Simulation summary

We ran r2SCAN+SOC on Hf2 Nb1 Si8 Ti5 (Pmm2, no. 25) (remark: doubtful: it includes the strain energy of another functional's geometry) and found that its E_form is -0.5 eV atom⁻¹.